Relaxed structures from a DFT study of ZrCp(NMe2)3 adsorbed on bare wurtzite ZnO(10-10)

They can include metastable forms and reference structures, such as a clean host or a free molecule. Learned potentials proposed many of the starting structures, and made any amorphous part.

A slab (C11H23N3O88Zn88Zr), relaxed in r2SCAN+rVV10 with the first 88 atoms held:
214
Lattice="14.2002 0 0 -4.99 12.9838 0 0 0 33" pbc="T T F"
O 3.46 1.016 5
O 9.461 2.196 5
O 1.262 3.377 5
O 7.263 4.557 5
O -0.936 5.737 5
O 5.065 6.918 5
O 11.066 8.098 5
O 2.867 9.278 5
O 8.868 10.459 5
O 0.668 11.639 5
O 6.67 12.819 5
Zn 12.986 1.065 5.344
Zn 4.787 2.246 5.344
Zn 10.788 3.426 5.344
Zn 2.588 4.606 5.344
Zn 8.589 5.787 5.344
Zn 0.39 6.967 5.344
Zn 6.391 8.148 5.344
Zn -1.808 9.328 5.344
Zn 4.193 10.508 5.344
Zn -4.006 11.688 5.344
Zn 1.995 12.869 5.344
Zn 10.117 0.603 5.815
Zn 1.917 1.783 5.815
Zn 7.918 2.964 5.815
Zn -0.281 4.144 5.815
Zn 5.72 5.324 5.815
Zn -2.479 6.505 5.815
Zn 3.522 7.685 5.815
Zn 9.523 8.865 5.815
Zn 1.324 10.046 5.815
Zn 7.325 11.226 5.815
Zn -0.875 12.406 5.815
O 0.483 0.443 5.964
O 6.484 1.623 5.964
O 12.485 2.803 5.964
O 4.286 3.984 5.964
O 10.287 5.164 5.964
O 2.088 6.344 5.964
O 8.089 7.525 5.964
O -0.11 8.705 5.964
O 5.891 9.885 5.964
O -2.308 11.066 5.964
O 3.693 12.246 5.964
O 10.58 1.04 7.765
O 2.381 2.22 7.765
O 8.382 3.401 7.765
O 0.182 4.581 7.765
O 6.184 5.761 7.765
O -2.016 6.942 7.765
O 3.985 8.122 7.765
O 9.986 9.303 7.765
O 1.787 10.483 7.765
O 7.788 11.663 7.765
O -0.411 12.844 7.765
Zn 0.013 0.011 7.878
Zn 6.014 1.191 7.878
Zn 12.015 2.372 7.878
Zn 3.816 3.552 7.878
Zn 9.817 4.732 7.878
Zn 1.617 5.912 7.878
Zn 7.619 7.093 7.878
Zn -0.581 8.273 7.878
Zn 5.42 9.454 7.878
Zn -2.779 10.634 7.878
Zn 3.222 11.814 7.878
Zn 3.03 0.621 8.675
Zn 9.03 1.801 8.675
Zn 0.831 2.982 8.675
Zn 6.832 4.162 8.675
Zn -1.367 5.343 8.675
Zn 4.634 6.523 8.675
Zn 10.635 7.703 8.675
Zn 2.436 8.883 8.675
Zn 8.437 10.064 8.675
Zn 0.238 11.244 8.675
Zn 6.239 12.425 8.675
O 7.588 0.453 8.758
O -0.611 1.634 8.758
O 5.39 2.814 8.758
O 11.391 3.994 8.758
O 3.191 5.175 8.758
O 9.192 6.355 8.758
O 0.993 7.535 8.758
O 6.994 8.716 8.758
O -1.205 9.896 8.758
O 4.796 11.076 8.758
O -3.403 12.257 8.758
O 9.491 2.213 10.544
O -0.907 5.787 10.539
Zn 7.142 0.017 10.64
O 3.48 1.045 10.557
Zn 13.1 1.225 10.642
Zn 4.929 2.392 10.637
O 1.259 3.42 10.566
Zn 10.908 3.56 10.618
O 7.308 4.571 10.556
Zn 2.721 4.75 10.636
Zn 8.751 5.91 10.646
O 5.103 6.944 10.558
Zn 0.536 7.126 10.637
O -3.098 8.113 10.573
Zn 6.549 8.287 10.644
O 2.898 9.305 10.56
Zn -1.661 9.474 10.644
O 8.887 10.495 10.561
Zn 4.35 10.652 10.645
O 0.697 11.658 10.558
Zn -3.861 11.835 10.638
O 6.662 12.871 10.577
Zn 1.901 1.788 11.414
Zn -0.324 4.175 11.449
Zn 5.737 5.315 11.428
Zn 3.531 7.685 11.435
Zn 9.521 8.868 11.422
Zn 7.308 11.247 11.432
Zn -0.865 12.414 11.44
O 0.466 0.458 11.526
Zn 10.078 0.635 11.522
O 6.469 1.615 11.522
Zn 7.923 2.923 11.458
O 4.282 4.002 11.531
O 2.086 6.36 11.542
Zn -2.448 6.495 11.479
Zn 1.332 10.048 11.451
O 12.446 2.831 11.577
O 10.316 5.157 11.576
O 8.103 7.518 11.552
O -0.114 8.715 11.569
O 5.901 9.885 11.56
O -2.309 11.081 11.552
O 3.697 12.241 11.55
O 2.389 2.221 13.323
O 8.418 3.393 13.295
O 0.092 4.616 13.331
O 9.98 9.326 13.341
O 10.553 1.093 13.414
O 6.185 5.75 13.353
O -2.015 6.868 13.394
O 3.992 8.11 13.354
O 1.81 10.495 13.362
O 7.782 11.688 13.353
O -0.383 12.839 13.353
Zn 0.02 0.036 13.464
Zn 6.084 1.191 13.481
Zn 11.991 2.41 13.477
Zn 3.833 3.557 13.472
Zn 9.84 4.708 13.46
Zn 1.58 5.913 13.456
Zn 7.63 7.079 13.493
Zn -0.599 8.251 13.504
Zn 5.429 9.453 13.509
Zn -2.777 10.663 13.499
Zn 3.245 11.872 13.512
Zn 2.911 0.492 13.947
Zn 0.719 2.916 13.898
Zn 6.725 3.995 13.934
Zn 4.471 6.352 13.941
Zn 10.505 7.596 13.918
Zn 8.27 9.942 13.948
Zn 6.07 12.325 13.95
Zn 2.291 8.745 13.954
Zn 0.093 11.087 13.954
O -0.617 1.672 14.23
O 7.64 0.496 14.279
O 5.364 2.78 14.274
O 3.124 5.138 14.288
O 9.211 6.323 14.287
O 0.967 7.512 14.322
O 6.984 8.676 14.318
O -1.243 9.861 14.312
O 4.786 11.054 14.321
O -3.43 12.267 14.308
Zn 8.995 1.834 14.444
Zn -1.412 5.304 14.402
O 11.281 3.91 14.619
H 8.489 4.641 15.719
H 7.156 3.455 15.998
H 0.995 5.53 15.969
H 13.522 1.541 16.249
H 0.507 3.83 16.176
N 9.121 2.673 16.283
C 8.164 3.787 16.321
H 10.127 6.094 16.328
N -1.084 5.239 16.351
C 0.327 4.857 16.52
H -2.114 7.086 16.607
H -0.361 7.22 16.598
H 7.516 1.358 16.732
H 11.109 0.541 16.752
Zr 11.289 3.65 16.763
C -1.198 6.591 16.928
C 8.495 1.641 17.137
C 12.923 1.772 17.12
H 9.092 0.732 17.181
H 8.025 4.145 17.349
C 11.63 1.264 17.366
C 9.9 6.112 17.403
H 8.81 6.229 17.467
H 0.635 4.905 17.573
H 10.358 7.012 17.834
H -1.197 6.56 18.028
N 10.354 4.909 18.078
H 8.338 2.015 18.158
C -0.972 2.674 18.163
H -0.054 3.219 18.283
C 11.148 1.844 18.57
H 10.195 1.655 19.033
C 12.144 2.707 19.057
C 9.915 4.932 19.456
H 8.839 5.153 19.514
H 12.092 3.31 19.949
H 10.082 3.978 19.948
H 10.431 5.717 20.029

A slab (C11H23N3O88Zn88Zr), relaxed in r2SCAN+rVV10 with the first 88 atoms held:
214
Lattice="14.2002 0 0 -4.99 12.9838 0 0 0 33" pbc="T T F"
O 3.46 1.016 5
O 9.461 2.196 5
O 1.262 3.377 5
O 7.263 4.557 5
O -0.936 5.737 5
O 5.065 6.918 5
O 11.066 8.098 5
O 2.867 9.278 5
O 8.868 10.459 5
O 0.668 11.639 5
O 6.67 12.819 5
Zn 12.986 1.065 5.344
Zn 4.787 2.246 5.344
Zn 10.788 3.426 5.344
Zn 2.588 4.606 5.344
Zn 8.589 5.787 5.344
Zn 0.39 6.967 5.344
Zn 6.391 8.148 5.344
Zn -1.808 9.328 5.344
Zn 4.193 10.508 5.344
Zn -4.006 11.688 5.344
Zn 1.995 12.869 5.344
Zn 10.117 0.603 5.815
Zn 1.917 1.783 5.815
Zn 7.918 2.964 5.815
Zn -0.281 4.144 5.815
Zn 5.72 5.324 5.815
Zn -2.479 6.505 5.815
Zn 3.522 7.685 5.815
Zn 9.523 8.865 5.815
Zn 1.324 10.046 5.815
Zn 7.325 11.226 5.815
Zn -0.875 12.406 5.815
O 0.483 0.443 5.964
O 6.484 1.623 5.964
O 12.485 2.803 5.964
O 4.286 3.984 5.964
O 10.287 5.164 5.964
O 2.088 6.344 5.964
O 8.089 7.525 5.964
O -0.11 8.705 5.964
O 5.891 9.885 5.964
O -2.308 11.066 5.964
O 3.693 12.246 5.964
O 10.58 1.04 7.765
O 2.381 2.22 7.765
O 8.382 3.401 7.765
O 0.182 4.581 7.765
O 6.184 5.761 7.765
O -2.016 6.942 7.765
O 3.985 8.122 7.765
O 9.986 9.303 7.765
O 1.787 10.483 7.765
O 7.788 11.663 7.765
O -0.411 12.844 7.765
Zn 0.013 0.011 7.878
Zn 6.014 1.191 7.878
Zn 12.015 2.372 7.878
Zn 3.816 3.552 7.878
Zn 9.817 4.732 7.878
Zn 1.617 5.912 7.878
Zn 7.619 7.093 7.878
Zn -0.581 8.273 7.878
Zn 5.42 9.454 7.878
Zn -2.779 10.634 7.878
Zn 3.222 11.814 7.878
Zn 3.03 0.621 8.675
Zn 9.03 1.801 8.675
Zn 0.831 2.982 8.675
Zn 6.832 4.162 8.675
Zn -1.367 5.343 8.675
Zn 4.634 6.523 8.675
Zn 10.635 7.703 8.675
Zn 2.436 8.883 8.675
Zn 8.437 10.064 8.675
Zn 0.238 11.244 8.675
Zn 6.239 12.425 8.675
O 7.588 0.453 8.758
O -0.611 1.634 8.758
O 5.39 2.814 8.758
O 11.391 3.994 8.758
O 3.191 5.175 8.758
O 9.192 6.355 8.758
O 0.993 7.535 8.758
O 6.994 8.716 8.758
O -1.205 9.896 8.758
O 4.796 11.076 8.758
O -3.403 12.257 8.758
O -3.099 8.115 10.541
O 0.694 11.69 10.541
Zn 7.133 0.042 10.638
O 3.498 1.02 10.578
Zn 13.155 1.204 10.649
O 9.494 2.228 10.56
Zn 4.929 2.388 10.64
O 1.286 3.398 10.566
Zn 10.948 3.574 10.649
O 7.289 4.575 10.557
Zn 2.732 4.748 10.639
O -0.942 5.784 10.578
Zn 8.747 5.913 10.637
O 5.083 6.942 10.559
Zn 0.504 7.125 10.643
Zn 6.532 8.288 10.638
O 2.869 9.315 10.56
Zn -1.692 9.472 10.619
O 8.915 10.469 10.557
Zn 4.325 10.648 10.631
Zn -3.847 11.813 10.644
O 6.715 12.848 10.553
Zn 10.133 0.605 11.428
Zn 1.922 1.775 11.437
Zn 7.924 2.966 11.448
Zn -0.29 4.162 11.435
Zn 5.724 5.325 11.44
Zn 3.499 7.684 11.416
Zn 1.285 10.07 11.436
Zn 7.339 11.217 11.419
O 2.065 6.353 11.526
Zn -2.511 6.539 11.523
O 8.075 7.51 11.521
Zn 9.529 8.817 11.45
O 5.887 9.903 11.526
O 3.701 12.263 11.531
Zn -0.838 12.395 11.5
O 0.5 0.427 11.572
O 6.477 1.633 11.563
O 12.499 2.802 11.557
O 4.281 3.99 11.556
O 10.293 5.164 11.556
O -0.154 8.736 11.568
O -2.285 11.067 11.586
O 10.602 1.026 13.347
O 3.984 8.11 13.324
O 10.023 9.278 13.291
O 1.722 10.506 13.302
O 7.789 11.65 13.345
O 2.383 2.203 13.363
O 8.404 3.426 13.357
O 0.181 4.591 13.357
O 6.208 5.745 13.353
O -2.035 6.998 13.415
Zn 3.195 11.809 13.445
O -0.41 12.758 13.426
Zn 5.992 1.171 13.495
Zn 12.035 2.372 13.508
Zn 3.81 3.563 13.503
Zn 9.841 4.802 13.521
Zn 1.618 5.941 13.472
Zn 7.689 7.075 13.476
Zn -0.601 8.331 13.469
Zn 5.415 9.455 13.46
Zn -2.783 10.617 13.46
Zn -4.96 12.97 13.515
Zn 8.905 1.678 13.93
Zn 4.51 6.381 13.942
Zn 2.319 8.806 13.926
Zn 8.308 9.88 13.882
Zn 6.075 12.251 13.939
Zn 2.887 0.468 13.969
Zn 0.676 2.849 13.952
Zn 6.683 3.994 13.958
Zn -1.526 5.244 13.955
O 0.967 7.566 14.229
O 6.949 8.669 14.239
O 7.579 0.443 14.269
O 13.583 1.589 14.326
O 5.348 2.771 14.323
O 11.384 3.974 14.311
O 3.158 5.171 14.303
O 9.24 6.403 14.311
O 4.731 11.038 14.294
Zn 10.613 7.725 14.448
Zn 0.258 11.21 14.413
O -3.408 12.194 14.371
O -1.313 9.852 14.602
H 9.565 10.284 15.702
H -1.072 7.222 15.931
H 8.624 8.744 15.888
H 2.684 10.205 15.951
H 1.404 8.936 16.076
N 10.717 8.599 16.295
C 9.45 9.355 16.28
N 0.699 10.925 16.318
H 2.17 12.459 16.318
C 1.743 9.905 16.454
H 0.537 6.919 16.57
Zr -1.525 9.901 16.712
H 5.571 0.008 16.83
C -0.497 7.135 16.861
H -3.889 11.985 16.9
C 1.279 12.156 16.879
H 3.542 0.029 17.023
H 9.575 6.941 16.978
H 11.309 6.787 17.244
C 10.484 7.493 17.25
H 9.128 9.66 17.28
H -0.89 6.27 17.416
H 2.008 9.756 17.51
C -3.122 11.674 17.593
C -1.816 12.203 17.635
N -0.599 8.35 17.657
H 1.581 12.015 17.926
H 10.364 7.866 18.276
C -3.202 10.659 18.573
H 1.102 7.743 18.728
C -1.099 11.522 18.657
H 10.136 10.06 18.815
C 0.105 8.166 18.907
H -0.077 11.702 18.945
C -1.963 10.581 19.234
H 0.237 9.11 19.431
H -0.428 7.467 19.569
H -1.725 9.894 20.03

A slab (C11H23N3O88Zn88Zr), relaxed in r2SCAN+rVV10 with the first 88 atoms held:
214
Lattice="14.2002 0 0 -4.99 12.9838 0 0 0 33" pbc="T T F"
O 3.46 1.016 5
O 9.461 2.196 5
O 1.262 3.377 5
O 7.263 4.557 5
O -0.936 5.737 5
O 5.065 6.918 5
O 11.066 8.098 5
O 2.867 9.278 5
O 8.868 10.459 5
O 0.668 11.639 5
O 6.67 12.819 5
Zn 12.986 1.065 5.344
Zn 4.787 2.246 5.344
Zn 10.788 3.426 5.344
Zn 2.588 4.606 5.344
Zn 8.589 5.787 5.344
Zn 0.39 6.967 5.344
Zn 6.391 8.148 5.344
Zn -1.808 9.328 5.344
Zn 4.193 10.508 5.344
Zn -4.006 11.688 5.344
Zn 1.995 12.869 5.344
Zn 10.117 0.603 5.815
Zn 1.917 1.783 5.815
Zn 7.918 2.964 5.815
Zn -0.281 4.144 5.815
Zn 5.72 5.324 5.815
Zn -2.479 6.505 5.815
Zn 3.522 7.685 5.815
Zn 9.523 8.865 5.815
Zn 1.324 10.046 5.815
Zn 7.325 11.226 5.815
Zn -0.875 12.406 5.815
O 0.483 0.443 5.964
O 6.484 1.623 5.964
O 12.485 2.803 5.964
O 4.286 3.984 5.964
O 10.287 5.164 5.964
O 2.088 6.344 5.964
O 8.089 7.525 5.964
O -0.11 8.705 5.964
O 5.891 9.885 5.964
O -2.308 11.066 5.964
O 3.693 12.246 5.964
O 10.58 1.04 7.765
O 2.381 2.22 7.765
O 8.382 3.401 7.765
O 0.182 4.581 7.765
O 6.184 5.761 7.765
O -2.016 6.942 7.765
O 3.985 8.122 7.765
O 9.986 9.303 7.765
O 1.787 10.483 7.765
O 7.788 11.663 7.765
O -0.411 12.844 7.765
Zn 0.013 0.011 7.878
Zn 6.014 1.191 7.878
Zn 12.015 2.372 7.878
Zn 3.816 3.552 7.878
Zn 9.817 4.732 7.878
Zn 1.617 5.912 7.878
Zn 7.619 7.093 7.878
Zn -0.581 8.273 7.878
Zn 5.42 9.454 7.878
Zn -2.779 10.634 7.878
Zn 3.222 11.814 7.878
Zn 3.03 0.621 8.675
Zn 9.03 1.801 8.675
Zn 0.831 2.982 8.675
Zn 6.832 4.162 8.675
Zn -1.367 5.343 8.675
Zn 4.634 6.523 8.675
Zn 10.635 7.703 8.675
Zn 2.436 8.883 8.675
Zn 8.437 10.064 8.675
Zn 0.238 11.244 8.675
Zn 6.239 12.425 8.675
O 7.588 0.453 8.758
O -0.611 1.634 8.758
O 5.39 2.814 8.758
O 11.391 3.994 8.758
O 3.191 5.175 8.758
O 9.192 6.355 8.758
O 0.993 7.535 8.758
O 6.994 8.716 8.758
O -1.205 9.896 8.758
O 4.796 11.076 8.758
O -3.403 12.257 8.758
O 7.287 4.576 10.549
O -3.108 8.129 10.548
Zn 7.146 0.028 10.642
O 3.471 1.045 10.561
Zn 13.126 1.222 10.64
O 9.456 2.243 10.575
Zn 4.934 2.379 10.639
O 1.24 3.421 10.577
Zn 10.911 3.572 10.629
Zn 2.707 4.745 10.63
O -0.926 5.774 10.552
Zn 8.699 5.931 10.608
O 5.119 6.937 10.556
Zn 0.526 7.102 10.629
Zn 6.564 8.277 10.649
O 2.917 9.306 10.553
Zn -1.668 9.47 10.631
O 8.912 10.44 10.591
Zn 4.364 10.649 10.648
O 0.695 11.675 10.557
Zn -3.873 11.825 10.638
O 6.696 12.846 10.565
Zn 10.113 0.628 11.442
Zn 1.893 1.796 11.43
Zn 3.538 7.674 11.421
Zn 1.341 10.052 11.417
Zn 7.339 11.224 11.433
Zn -0.89 12.402 11.431
O 0.469 0.444 11.549
O 6.49 1.624 11.535
O 12.463 2.821 11.537
Zn 7.889 2.992 11.515
O 4.261 3.983 11.515
Zn -0.325 4.187 11.503
O 10.241 5.184 11.534
Zn 5.718 5.288 11.452
O 2.086 6.359 11.537
Zn -2.498 6.506 11.46
O -0.097 8.725 11.513
Zn 9.585 8.842 11.533
O 3.712 12.251 11.55
O 8.125 7.519 11.599
O 5.916 9.878 11.561
O -2.327 11.061 11.557
O 6.222 5.757 13.307
O -2.08 6.932 13.301
O 4.015 8.121 13.339
O 1.829 10.496 13.326
O -0.408 12.856 13.335
O 10.58 1.081 13.354
O 2.348 2.216 13.351
O 8.345 3.469 13.418
O 0.105 4.614 13.415
Zn 9.834 4.748 13.396
Zn -0.611 8.244 13.405
O 7.802 11.652 13.358
Zn 0.012 0.039 13.5
Zn 6.036 1.218 13.477
Zn 12.021 2.448 13.475
Zn 3.818 3.546 13.453
Zn 1.592 5.906 13.466
Zn 7.644 7.075 13.467
O 10.014 9.175 13.489
Zn 5.458 9.451 13.505
Zn -2.793 10.609 13.495
Zn 3.264 11.836 13.502
Zn 2.874 0.473 13.94
Zn 4.504 6.356 13.904
Zn 2.305 8.742 13.913
Zn 0.127 11.12 13.909
Zn 6.104 12.327 13.943
Zn 8.88 1.722 14.008
Zn 0.66 2.875 13.961
Zn 8.328 9.931 13.971
O 5.353 2.795 14.243
O -1.192 9.882 14.242
O 7.577 0.442 14.312
O 13.535 1.628 14.316
O 11.351 4.049 14.275
Zn 6.7 4.116 14.349
O 3.148 5.148 14.264
Zn -1.483 5.356 14.348
O 0.962 7.536 14.256
O 7.016 8.663 14.33
O 4.815 11.057 14.315
O -3.441 12.215 14.304
Zn 10.72 7.617 14.469
O 9.167 6.282 14.636
H 10.375 2.763 15.572
H 6.035 6.797 15.838
H -1.687 8.666 15.815
H -0.153 6.513 15.879
H 4.764 5.549 16.113
C -1.189 6.508 16.216
C -2.009 7.699 16.196
N 6.766 4.838 16.252
H 7.742 8.137 16.322
C 5.765 5.902 16.412
H 9.275 1.665 16.531
Zr 8.847 5.55 16.55
C 9.989 2.51 16.564
H 5.301 3.399 16.775
H 6.967 2.842 16.937
H 10.858 2.16 17.141
C 6.311 3.7 17.074
C -1.784 5.603 17.113
C 11.125 7.488 17.093
N 9.393 3.682 17.153
H -1.403 4.622 17.368
C 7.802 8.164 17.417
H 10.411 8.242 17.392
H 5.697 6.21 17.462
C 11.245 6.183 17.631
H 8.47 8.997 17.694
H 6.796 8.432 17.769
N 8.255 6.905 17.98
H 6.292 3.971 18.139
H 10.672 5.784 18.459
C 9.133 3.497 18.565
H 8.518 2.606 18.754
H 8.575 4.344 18.981
H 10.065 3.395 19.141
C 8.389 7.016 19.414
H 9.107 7.807 19.684
H 8.741 6.089 19.866
H 7.431 7.275 19.888

A slab (C11H23N3O88Zn88Zr), relaxed in r2SCAN+rVV10 with the first 88 atoms held:
214
Lattice="14.2002 0 0 -4.99 12.9838 0 0 0 33" pbc="T T F"
O 3.46 1.016 5
O 9.461 2.196 5
O 1.262 3.377 5
O 7.263 4.557 5
O -0.936 5.737 5
O 5.065 6.918 5
O 11.066 8.098 5
O 2.867 9.278 5
O 8.868 10.459 5
O 0.668 11.639 5
O 6.67 12.819 5
Zn 12.986 1.065 5.344
Zn 4.787 2.246 5.344
Zn 10.788 3.426 5.344
Zn 2.588 4.606 5.344
Zn 8.589 5.787 5.344
Zn 0.39 6.967 5.344
Zn 6.391 8.148 5.344
Zn -1.808 9.328 5.344
Zn 4.193 10.508 5.344
Zn -4.006 11.688 5.344
Zn 1.995 12.869 5.344
Zn 10.117 0.603 5.815
Zn 1.917 1.783 5.815
Zn 7.918 2.964 5.815
Zn -0.281 4.144 5.815
Zn 5.72 5.324 5.815
Zn -2.479 6.505 5.815
Zn 3.522 7.685 5.815
Zn 9.523 8.865 5.815
Zn 1.324 10.046 5.815
Zn 7.325 11.226 5.815
Zn -0.875 12.406 5.815
O 0.483 0.443 5.964
O 6.484 1.623 5.964
O 12.485 2.803 5.964
O 4.286 3.984 5.964
O 10.287 5.164 5.964
O 2.088 6.344 5.964
O 8.089 7.525 5.964
O -0.11 8.705 5.964
O 5.891 9.885 5.964
O -2.308 11.066 5.964
O 3.693 12.246 5.964
O 10.58 1.04 7.765
O 2.381 2.22 7.765
O 8.382 3.401 7.765
O 0.182 4.581 7.765
O 6.184 5.761 7.765
O -2.016 6.942 7.765
O 3.985 8.122 7.765
O 9.986 9.303 7.765
O 1.787 10.483 7.765
O 7.788 11.663 7.765
O -0.411 12.844 7.765
Zn 0.013 0.011 7.878
Zn 6.014 1.191 7.878
Zn 12.015 2.372 7.878
Zn 3.816 3.552 7.878
Zn 9.817 4.732 7.878
Zn 1.617 5.912 7.878
Zn 7.619 7.093 7.878
Zn -0.581 8.273 7.878
Zn 5.42 9.454 7.878
Zn -2.779 10.634 7.878
Zn 3.222 11.814 7.878
Zn 3.03 0.621 8.675
Zn 9.03 1.801 8.675
Zn 0.831 2.982 8.675
Zn 6.832 4.162 8.675
Zn -1.367 5.343 8.675
Zn 4.634 6.523 8.675
Zn 10.635 7.703 8.675
Zn 2.436 8.883 8.675
Zn 8.437 10.064 8.675
Zn 0.238 11.244 8.675
Zn 6.239 12.425 8.675
O 7.588 0.453 8.758
O -0.611 1.634 8.758
O 5.39 2.814 8.758
O 11.391 3.994 8.758
O 3.191 5.175 8.758
O 9.192 6.355 8.758
O 0.993 7.535 8.758
O 6.994 8.716 8.758
O -1.205 9.896 8.758
O 4.796 11.076 8.758
O -3.403 12.257 8.758
O -0.907 5.755 10.544
O 2.895 9.327 10.539
Zn 7.132 0.03 10.645
O 3.479 1.05 10.562
Zn 13.143 1.208 10.645
O 9.489 2.214 10.558
Zn 4.932 2.39 10.637
O 1.254 3.427 10.577
Zn 10.944 3.557 10.639
O 7.283 4.585 10.557
Zn 2.702 4.766 10.642
Zn 8.731 5.933 10.637
O 5.061 6.961 10.566
Zn 0.509 7.102 10.618
O -3.09 8.112 10.556
Zn 6.523 8.292 10.636
Zn -1.647 9.451 10.646
O 8.905 10.485 10.559
Zn 4.339 10.666 10.637
O 0.705 11.652 10.574
Zn -3.848 11.827 10.645
O 6.701 12.845 10.56
Zn 1.901 1.804 11.432
Zn 7.927 2.971 11.439
Zn 5.703 5.329 11.412
Zn 9.539 8.856 11.428
Zn 7.333 11.225 11.435
Zn -0.877 12.407 11.423
Zn 10.124 0.604 11.451
O 12.489 2.797 11.55
O 4.269 3.998 11.523
Zn -0.32 4.176 11.522
O 10.271 5.155 11.522
Zn -2.476 6.464 11.457
O 8.085 7.543 11.531
Zn 3.478 7.717 11.45
O 5.888 9.9 11.544
Zn 1.355 10.035 11.482
O 0.493 0.441 11.559
O 6.484 1.637 11.551
O 2.047 6.372 11.576
O -0.082 8.699 11.577
O -2.295 11.057 11.554
O 3.689 12.254 11.571
O 6.193 5.761 13.322
O -1.981 6.934 13.294
O 3.892 8.158 13.334
O -0.418 12.864 13.342
O 10.601 1.05 13.362
O 2.374 2.243 13.353
O 8.409 3.394 13.353
O 0.153 4.633 13.415
O 9.987 9.291 13.353
O 1.788 10.406 13.397
O 7.794 11.65 13.355
Zn 0.021 0.008 13.509
Zn 6.015 1.218 13.498
Zn 12.037 2.427 13.512
Zn 3.824 3.574 13.459
Zn 9.886 4.73 13.48
Zn 1.591 5.949 13.474
Zn 7.636 7.097 13.471
Zn -0.56 8.249 13.461
Zn 5.381 9.453 13.459
Zn -2.766 10.618 13.496
Zn 3.204 11.789 13.506
Zn 2.861 0.498 13.947
Zn 0.661 2.881 13.948
Zn 6.713 4.031 13.946
Zn 4.524 6.458 13.896
Zn 10.526 7.535 13.933
Zn 8.272 9.892 13.941
Zn 0.11 11.135 13.922
Zn 8.884 1.641 13.954
Zn 6.093 12.285 13.956
O 3.188 5.213 14.219
O 7.548 0.416 14.313
O 13.578 1.609 14.32
O 5.362 2.822 14.306
O 11.441 4.035 14.28
O 9.166 6.318 14.273
O 6.926 8.678 14.288
O -1.185 9.864 14.294
O 4.769 11.052 14.327
O -3.414 12.215 14.318
Zn -1.408 5.375 14.443
Zn 2.387 8.84 14.407
O 0.879 7.445 14.62
H -1.903 8.194 15.716
H 10.953 7.018 15.989
H 4.791 9.062 15.986
H 3.083 5.042 16.211
H 4.303 7.361 16.173
N -1.29 6.219 16.281
C -2.236 7.341 16.315
N 2.711 8.765 16.356
H -0.288 9.64 16.363
C 4.121 8.384 16.527
H 1.677 10.606 16.625
H 3.428 10.747 16.606
H 0.661 4.066 16.737
H 11.289 4.926 16.734
Zr 0.881 7.176 16.762
C 2.596 10.114 16.939
C -1.928 5.195 17.136
C 2.495 5.272 17.09
H -1.343 4.278 17.179
C 1.198 4.779 17.348
H -2.378 7.697 17.343
C -0.502 9.642 17.441
H -1.591 9.76 17.521
H 4.424 8.419 17.582
H -0.037 10.533 17.881
H 2.603 10.078 18.037
C 2.822 6.166 18.133
N -0.044 8.427 18.094
H -2.077 5.572 18.157
H 3.749 6.698 18.245
C 0.737 5.36 18.559
H -0.214 5.181 19.031
C 1.748 6.208 19.04
C -0.473 8.432 19.475
H -1.548 8.649 19.544
H 1.714 6.808 19.935
H -0.298 7.473 19.955
H 0.045 9.211 20.054
